diffusion of the pair of substitutional Pt and a vacancy on Ni sites along the Σ3 (111)[11̄0] symmetric tilt grain boundary in CsCl-type NiAl by GGA-PBEsol (remark: not checked against measurements) => defect segregation energy, E_seg, from the NiAl bulk to the boundary (negative for attraction) -0.46 eV